Relaxed structures from a DFT study of Sb on Al's site at the Sb core of the 90° Shockley partial in AlSb (F-43m)

They can include metastable forms and reference structures, such as a clean host or a free molecule. Learned potentials proposed many of the starting structures, and made any amorphous part.

The defect in the dipole's cell (Al287Sb289), relaxed in r2SCAN:
576
Lattice="21.3824 -21.4636 0.0156 23.9224 21.4636 -0.0279 0 0 17.4789" pbc="T T T"
Al 24.733 -17.434 0.012
Sb 24.624 -14.758 0.007
Sb 11.954 -11.155 0.015
Sb 19.554 -11.179 0.005
Sb 27.085 -11.159 0.003
Al 22.084 -10.286 0.006
Sb 22.13 -7.605 0.009
Sb 29.619 -7.627 0.008
Al 32.132 -6.779 0.031
Al 9.373 -6.654 0.014
Al 24.655 -6.704 0.008
Sb 39.535 -4.22 0.038
Sb 32.193 -4.103 0.037
Sb 9.281 -3.977 0.016
Sb 24.793 -4.023 0.008
Al 4.176 -3.11 0.012
Al 19.801 -3.129 0.003
Al 27.319 -3.11 0.004
Sb 20.173 -0.469 0
Al 1.226 0.454 0.024
Sb 23.023 3.12 0
Sb 15.632 3.257 -0.005
Al 25.554 4.042 -0.001
Al 33.237 4.036 0.046
Al 18.125 4.07 0.006
Sb 18.202 6.724 0.012
Sb 25.685 6.717 0
Sb 33.295 6.726 0.041
Al 20.704 7.598 0.004
Al 28.217 7.616 0.003
Al 35.855 7.599 -0.008
Sb 13.212 10.239 -0.007
Sb 20.733 10.263 0.012
Sb 28.263 10.296 -0.001
Al 15.721 11.087 0.036
Al 23.232 11.18 -0.002
Al 30.791 11.206 0.011
Sb 23.195 13.855 -0.003
Sb 30.769 13.887 -0.006
Al 18.21 14.596 0.017
Al 25.702 14.764 -0.01
Sb 25.587 17.439 -0.019
Al 20.573 18.298 -0.005
Sb 3.778 -0.447 0.091
Al 8.66 0.435 0.061
Sb 15.705 13.743 0.087
Al 34.732 -3.42 0.271
Al 15.099 0.668 0.321
Sb 35.288 -0.868 0.908
Al 12.733 0.659 1.403
Sb 13.329 -3.885 2.017
Sb 37.962 -0.732 1.985
Al 13.267 -6.588 2.114
Sb 31.352 -0.502 2.138
Al 26.475 0.47 2.117
Sb 11.933 3.166 2.058
Al 7.059 4.078 2.139
Al 9.469 7.627 2.122
Sb 18.45 -18.328 2.172
Al 20.971 -17.424 2.185
Sb 20.858 -14.751 2.187
Sb 28.358 -14.725 2.17
Al 15.742 -13.893 2.185
Al 23.374 -13.859 2.189
Sb 15.746 -11.187 2.181
Sb 23.339 -11.183 2.188
Sb 30.825 -11.185 2.172
Al 33.345 -10.373 2.191
Al 18.288 -10.282 2.192
Al 25.849 -10.281 2.192
Al 10.693 -10.214 2.205
Sb 33.342 -7.725 2.2
Sb 18.336 -7.593 2.2
Sb 25.884 -7.607 2.191
Sb 10.711 -7.503 2.195
Al 20.88 -6.706 2.195
Al 28.396 -6.725 2.189
Sb 5.495 -3.98 2.204
Sb 21.02 -4.026 2.202
Sb 28.502 -4.046 2.188
Al 38.299 -3.376 2.221
Al 31.013 -3.179 2.214
Al 15.977 -3.067 2.161
Al 23.564 -3.117 2.189
Al 8.023 -3.031 2.24
Sb 23.918 -0.45 2.171
Al 19.05 0.437 2.222
Al 5.103 0.467 2.248
Al 42.797 0.472 2.161
Sb 34.51 3.036 2.247
Sb 4.597 3.12 2.179
Sb 19.294 3.11 2.192
Sb 26.823 3.135 2.174
Al 37.16 3.876 2.165
Al 21.802 4.017 2.191
Al 29.392 4.021 2.183
Al 14.379 4.142 2.152
Sb 37.122 6.605 2.158
Sb 21.927 6.69 2.19
Sb 29.495 6.71 2.183
Sb 14.447 6.783 2.189
Al 16.962 7.588 2.198
Al 24.436 7.612 2.187
Al 32.041 7.616 2.231
Sb 16.977 10.242 2.22
Sb 24.484 10.291 2.186
Sb 32.081 10.315 2.2
Al 19.479 11.122 2.204
Al 27.002 11.202 2.183
Sb 19.451 13.783 2.218
Sb 26.981 13.883 2.178
Al 21.931 14.728 2.186
Al 29.503 14.803 2.181
Sb 21.819 17.402 2.182
Al 24.3 18.33 2.168
Sb 23.934 21 2.173
Al 35.853 -6.927 2.329
Sb 16.555 -0.449 2.258
Sb 7.704 -0.36 2.41
Sb 35.837 -4.282 2.49
Al 33.797 0.452 2.668
Sb 12.776 -0.403 3.936
Sb 14.51 -7.517 4.334
Al 12.171 -2.998 4.263
Sb 27.601 -0.454 4.337
Sb 41.509 -0.472 4.29
Al 38.929 0.442 4.264
Al 30.105 0.465 4.269
Sb 15.547 3.106 4.316
Sb 38.546 3.102 4.34
Al 41.089 4.025 4.333
Al 10.731 4.117 4.266
Sb 10.716 6.773 4.296
Sb 22.235 -18.331 4.372
Al 24.74 -17.431 4.378
Sb 17.056 -14.759 4.366
Sb 24.62 -14.76 4.374
Al 19.588 -13.862 4.371
Al 27.122 -13.866 4.37
Sb 11.958 -11.182 4.376
Sb 19.562 -11.182 4.371
Sb 27.075 -11.199 4.372
Al 22.09 -10.29 4.373
Al 29.579 -10.329 4.362
Al 14.486 -10.228 4.357
Sb 29.579 -7.674 4.374
Sb 22.134 -7.612 4.373
Al 32.1 -6.895 4.383
Al 17.076 -6.659 4.382
Al 24.654 -6.706 4.374
Al 9.456 -6.528 4.385
Sb 32.101 -4.257 4.376
Sb 39.513 -4.139 4.438
Sb 17.177 -3.971 4.394
Sb 24.787 -4.03 4.37
Sb 9.487 -3.798 4.39
Al 4.15 -3.116 4.376
Al 19.77 -3.112 4.384
Al 27.307 -3.127 4.369
Sb 3.778 -0.449 4.373
Al 15.276 0.421 4.415
Al 22.719 0.448 4.396
Al 1.253 0.468 4.354
Sb 23.039 3.115 4.371
Sb 30.659 3.102 4.38
Sb 8.235 3.26 4.357
Al 18.049 3.995 4.368
Al 25.57 4.036 4.361
Sb 33.316 6.646 4.416
Sb 18.167 6.668 4.382
Sb 25.699 6.717 4.364
Al 13.211 7.634 4.371
Al 20.674 7.562 4.374
Al 28.23 7.629 4.362
Al 35.867 7.566 4.354
Sb 20.72 10.23 4.382
Sb 13.207 10.282 4.382
Sb 28.289 10.319 4.362
Al 15.734 11.077 4.42
Al 23.216 11.165 4.371
Al 30.82 11.255 4.372
Sb 23.186 13.84 4.37
Sb 30.838 13.956 4.36
Al 18.201 14.658 4.405
Al 25.689 14.753 4.36
Sb 25.571 17.427 4.353
Al 20.565 18.324 4.358
Sb 20.162 -0.452 4.457
Al 33.287 3.935 4.459
Sb 15.729 13.722 4.481
Al 34.523 -3.31 4.627
Al 8.825 0.672 4.692
Sb 34.017 -0.682 5.155
Al 11.184 0.656 5.778
Sb 31.361 -0.661 6.329
Sb 11.906 3.169 6.434
Sb 30.83 -11.182 6.546
Sb 15.768 -11.15 6.539
Al 13.262 -6.594 6.541
Sb 13.319 -3.887 6.536
Al 30.966 -3.293 6.549
Sb 37.907 -0.521 6.492
Al 26.472 0.481 6.549
Al 42.788 0.462 6.47
Al 14.4 4.032 6.513
Al 21.786 3.999 6.548
Al 29.375 4.041 6.54
Sb 14.433 6.7 6.538
Sb 29.488 6.723 6.549
Sb 37.185 6.705 6.542
Al 9.478 7.621 6.497
Al 24.43 7.599 6.545
Sb 24.479 10.277 6.549
Al 26.995 11.188 6.542
Sb 26.971 13.867 6.539
Al 29.486 14.788 6.531
Sb 21.82 17.417 6.544
Al 24.305 18.341 6.537
Sb 23.963 21.017 6.512
Sb 18.449 -18.334 6.553
Al 20.972 -17.432 6.56
Sb 20.853 -14.756 6.561
Sb 28.357 -14.715 6.572
Al 23.371 -13.866 6.562
Al 15.792 -13.839 6.552
Sb 23.331 -11.191 6.562
Al 18.309 -10.269 6.554
Al 25.841 -10.293 6.555
Al 33.34 -10.333 6.582
Al 10.695 -10.229 6.56
Sb 33.337 -7.681 6.595
Sb 18.353 -7.589 6.551
Sb 25.867 -7.623 6.561
Sb 10.71 -7.516 6.563
Al 28.38 -6.759 6.561
Al 20.895 -6.706 6.558
Sb 28.454 -4.093 6.564
Sb 5.469 -4.006 6.55
Sb 21.036 -4.031 6.555
Al 38.232 -3.205 6.58
Al 7.986 -3.051 6.554
Al 23.58 -3.122 6.56
Al 15.933 -3.039 6.601
Sb 23.95 -0.459 6.57
Al 18.836 0.441 6.625
Al 4.893 0.459 6.6
Sb 4.588 3.133 6.555
Sb 19.265 3.098 6.556
Sb 26.816 3.145 6.551
Al 37.271 4.018 6.563
Al 7.061 4.088 6.569
Sb 21.92 6.674 6.554
Al 16.941 7.559 6.57
Al 32.039 7.61 6.57
Sb 16.971 10.22 6.601
Sb 32.081 10.31 6.551
Al 19.474 11.111 6.565
Sb 19.456 13.774 6.57
Al 21.931 14.738 6.553
Al 35.844 -6.854 6.658
Sb 35.813 -4.197 6.749
Sb 7.38 -0.433 6.651
Sb 34.731 3.092 6.665
Sb 16.225 -0.369 6.773
Al 35.479 0.51 7.034
Sb 11.151 -0.426 8.292
Al 11.801 -3.022 8.621
Al 39.161 0.449 8.614
Al 30.375 0.47 8.634
Al 10.743 4.103 8.632
Sb 24.628 -14.754 8.748
Sb 17.062 -14.744 8.744
Al 19.593 -13.85 8.748
Al 27.118 -13.816 8.743
Sb 19.562 -11.168 8.747
Sb 27.091 -11.152 8.744
Al 14.498 -10.256 8.73
Al 22.091 -10.279 8.747
Al 29.604 -10.282 8.731
Sb 14.544 -7.563 8.704
Sb 29.629 -7.612 8.748
Al 9.374 -6.652 8.747
Al 17.1 -6.69 8.74
Al 24.659 -6.701 8.749
Sb 39.493 -4.147 8.73
Sb 17.234 -4.015 8.736
Al 19.801 -3.131 8.744
Al 27.326 -3.111 8.748
Sb 20.175 -0.471 8.74
Sb 41.664 -0.472 8.685
Sb 27.784 -0.449 8.675
Al 22.702 0.451 8.728
Sb 8.298 3.126 8.722
Sb 23.02 3.117 8.735
Sb 30.687 3.131 8.702
Sb 38.57 3.089 8.747
Sb 15.631 3.255 8.733
Al 25.548 4.041 8.726
Al 41.098 4.039 8.726
Al 18.124 4.066 8.745
Sb 25.68 6.716 8.733
Sb 33.316 6.678 8.749
Sb 10.709 6.757 8.68
Al 13.217 7.597 8.72
Al 20.706 7.592 8.74
Al 28.21 7.618 8.728
Al 35.866 7.588 8.728
Sb 13.213 10.251 8.734
Sb 20.739 10.255 8.744
Sb 28.261 10.299 8.729
Al 23.234 11.18 8.736
Al 30.783 11.223 8.72
Sb 23.201 13.856 8.734
Sb 30.767 13.899 8.719
Al 18.194 14.653 8.737
Al 25.706 14.766 8.727
Sb 25.593 17.441 8.719
Al 20.558 18.309 8.727
Sb 22.232 -18.334 8.75
Al 24.734 -17.431 8.754
Sb 11.957 -11.164 8.751
Sb 22.134 -7.6 8.75
Al 32.14 -6.749 8.773
Sb 32.205 -4.068 8.776
Sb 9.282 -3.975 8.754
Sb 24.798 -4.02 8.751
Al 4.18 -3.106 8.751
Sb 3.787 -0.443 8.831
Al 8.661 0.438 8.8
Al 1.238 0.461 8.762
Al 33.291 3.971 8.788
Sb 18.204 6.719 8.753
Al 15.72 11.11 8.778
Sb 15.698 13.773 8.83
Al 34.723 -3.261 8.985
Al 15.099 0.667 9.06
Sb 35.268 -0.645 9.506
Al 12.733 0.66 10.141
Sb 37.921 -0.681 10.684
Sb 13.33 -3.881 10.755
Sb 11.934 3.167 10.796
Sb 18.463 -18.325 10.936
Al 20.982 -17.42 10.937
Sb 20.863 -14.747 10.93
Sb 28.361 -14.72 10.911
Al 15.748 -13.883 10.93
Al 23.379 -13.855 10.93
Sb 15.749 -11.179 10.924
Sb 23.344 -11.179 10.928
Sb 30.829 -11.175 10.912
Al 33.348 -10.358 10.931
Al 18.291 -10.278 10.933
Al 25.854 -10.275 10.932
Al 10.693 -10.204 10.933
Sb 33.343 -7.705 10.941
Sb 18.338 -7.589 10.941
Sb 25.892 -7.601 10.932
Sb 10.712 -7.495 10.93
Al 20.883 -6.704 10.936
Al 28.405 -6.716 10.931
Al 13.269 -6.584 10.851
Sb 5.497 -3.98 10.943
Sb 21.023 -4.024 10.943
Sb 28.517 -4.036 10.935
Al 38.277 -3.328 10.935
Al 15.977 -3.066 10.9
Al 23.567 -3.114 10.931
Sb 31.379 -0.484 10.898
Sb 23.925 -0.448 10.913
Al 26.485 0.469 10.857
Al 42.808 0.476 10.885
Sb 4.599 3.122 10.92
Sb 19.295 3.108 10.931
Sb 26.812 3.138 10.899
Al 37.168 3.902 10.933
Al 21.802 4.016 10.927
Al 29.374 4.029 10.892
Al 7.06 4.081 10.88
Al 14.38 4.142 10.89
Sb 37.126 6.625 10.91
Sb 21.929 6.689 10.928
Sb 29.489 6.719 10.903
Sb 14.448 6.783 10.927
Al 9.472 7.635 10.862
Al 16.962 7.591 10.935
Al 24.438 7.612 10.922
Al 32.021 7.665 10.897
Sb 24.487 10.29 10.923
Sb 32.072 10.351 10.899
Al 19.481 11.122 10.925
Al 27.004 11.203 10.917
Sb 19.454 13.783 10.916
Sb 26.983 13.883 10.916
Al 21.933 14.73 10.919
Al 29.505 14.803 10.917
Sb 21.817 17.405 10.906
Al 24.3 18.33 10.901
Sb 23.941 21.002 10.905
Al 31.03 -3.164 10.962
Al 8.024 -3.031 10.979
Sb 16.555 -0.448 10.997
Al 19.05 0.436 10.96
Al 5.105 0.468 10.991
Sb 34.502 3.106 11.044
Sb 16.978 10.245 10.953
Al 35.839 -6.861 11.057
Sb 7.706 -0.359 11.15
Sb 35.807 -4.202 11.194
Al 33.816 0.526 11.418
Sb 12.775 -0.401 12.675
Al 12.171 -2.996 13.002
Sb 41.511 -0.474 13.002
Al 38.924 0.425 12.988
Al 30.122 0.492 13.015
Al 10.732 4.116 13.005
Sb 10.716 6.772 13.034
Sb 22.244 -18.332 13.118
Al 24.746 -17.428 13.122
Sb 17.049 -14.768 13.11
Sb 24.624 -14.757 13.115
Al 19.582 -13.867 13.112
Al 27.125 -13.86 13.111
Sb 11.957 -11.152 13.113
Sb 19.561 -11.185 13.111
Sb 27.082 -11.191 13.112
Al 22.089 -10.29 13.113
Al 29.587 -10.316 13.102
Al 14.488 -10.213 13.096
Sb 29.593 -7.657 13.115
Sb 22.137 -7.612 13.113
Sb 14.512 -7.506 13.074
Al 32.114 -6.868 13.129
Al 17.078 -6.653 13.122
Al 24.657 -6.703 13.114
Al 9.456 -6.526 13.123
Sb 32.14 -4.219 13.128
Sb 39.532 -4.191 13.106
Sb 17.178 -3.967 13.134
Sb 24.793 -4.026 13.112
Sb 9.487 -3.797 13.129
Al 4.15 -3.122 13.117
Al 19.77 -3.109 13.124
Al 27.315 -3.118 13.112
Sb 3.776 -0.453 13.112
Sb 27.617 -0.443 13.083
Al 1.251 0.465 13.094
Al 22.717 0.451 13.132
Sb 15.549 3.107 13.054
Sb 23.038 3.119 13.109
Sb 30.608 3.143 13.1
Sb 38.506 3.084 13.12
Sb 8.236 3.259 13.096
Al 18.052 3.996 13.106
Al 25.569 4.039 13.095
Al 41.062 4.011 13.087
Al 33.155 4.146 13.113
Sb 18.169 6.669 13.118
Sb 25.701 6.72 13.101
Sb 33.268 6.806 13.098
Al 13.211 7.632 13.108
Al 20.677 7.565 13.11
Al 28.233 7.633 13.093
Al 35.857 7.605 13.089
Sb 20.72 10.234 13.111
Sb 13.207 10.279 13.117
Sb 28.29 10.322 13.098
Al 15.729 11.084 13.146
Al 23.218 11.164 13.108
Al 30.821 11.255 13.101
Sb 23.185 13.84 13.105
Sb 30.838 13.956 13.096
Al 18.212 14.619 13.11
Al 25.69 14.751 13.098
Sb 25.569 17.425 13.089
Al 20.565 18.318 13.085
Sb 20.161 -0.45 13.196
Al 15.276 0.422 13.153
Sb 15.722 13.732 13.191
Al 34.578 -3.288 13.403
Al 8.823 0.67 13.434
Sb 34.042 -0.636 13.924
Al 11.183 0.654 14.519
Sb 31.377 -0.625 15.092
Sb 38.105 -0.756 15.196
Al 42.772 0.448 15.206
Sb 11.907 3.167 15.173
Al 9.476 7.616 15.236
Sb 23.953 21.013 15.248
Sb 18.442 -18.347 15.292
Al 20.966 -17.437 15.3
Sb 20.849 -14.761 15.3
Sb 28.356 -14.718 15.311
Al 23.368 -13.868 15.301
Al 15.778 -13.835 15.288
Sb 23.331 -11.191 15.301
Sb 30.828 -11.188 15.285
Sb 15.766 -11.145 15.277
Al 18.307 -10.269 15.293
Al 25.842 -10.29 15.294
Al 33.338 -10.346 15.318
Al 10.693 -10.216 15.303
Sb 33.337 -7.696 15.333
Sb 18.353 -7.589 15.29
Sb 25.872 -7.619 15.3
Sb 10.71 -7.506 15.304
Al 28.385 -6.751 15.301
Al 20.895 -6.706 15.297
Al 13.263 -6.588 15.281
Sb 28.469 -4.081 15.304
Sb 5.469 -4.015 15.292
Sb 21.034 -4.031 15.293
Sb 13.319 -3.882 15.276
Al 38.33 -3.388 15.318
Al 30.983 -3.272 15.293
Al 7.984 -3.055 15.295
Al 23.577 -3.12 15.297
Al 15.934 -3.035 15.341
Sb 23.944 -0.457 15.306
Al 4.889 0.455 15.341
Al 26.463 0.488 15.284
Sb 4.592 3.13 15.295
Sb 19.268 3.102 15.296
Sb 26.802 3.151 15.291
Sb 34.488 3.378 15.267
Al 14.402 4.03 15.252
Al 21.79 4.004 15.289
Al 37.126 4.039 15.281
Al 7.063 4.086 15.308
Al 29.352 4.06 15.282
Sb 14.433 6.698 15.274
Sb 21.921 6.681 15.294
Sb 29.483 6.738 15.29
Sb 37.166 6.726 15.277
Al 16.941 7.56 15.304
Al 24.435 7.599 15.287
Al 32.026 7.646 15.321
Sb 16.97 10.221 15.328
Sb 24.481 10.277 15.29
Sb 32.074 10.337 15.299
Al 19.476 11.104 15.299
Al 26.999 11.185 15.285
Sb 19.456 13.765 15.299
Sb 26.97 13.864 15.281
Al 21.929 14.733 15.289
Al 29.49 14.776 15.277
Sb 21.815 17.412 15.277
Al 24.301 18.337 15.274
Al 35.849 -6.891 15.39
Sb 7.377 -0.437 15.391
Al 18.836 0.445 15.364
Sb 35.855 -4.242 15.495
Sb 16.225 -0.366 15.512
Sb 35.652 0.689 15.895
Sb 11.151 -0.427 17.033
Al 39.148 0.388 17.348
Sb 14.544 -7.561 17.443
Al 11.8 -3.023 17.362
Sb 41.668 -0.485 17.439
Sb 27.768 -0.446 17.409
Al 30.351 0.49 17.384
Sb 38.5 3.04 17.427
Sb 30.658 3.148 17.448
Al 41.047 4.011 17.442
Al 10.743 4.099 17.372
Sb 10.708 6.751 17.419
Sb 22.232 -18.339 17.486
Sb 17.043 -14.764 17.475
Al 19.578 -13.864 17.485
Al 27.114 -13.822 17.482
Al 14.496 -10.253 17.469
Al 29.598 -10.295 17.47
Al 17.1 -6.689 17.479
Sb 17.233 -4.014 17.475
Al 22.699 0.454 17.466
Sb 8.298 3.122 17.461
Al 13.215 7.588 17.459
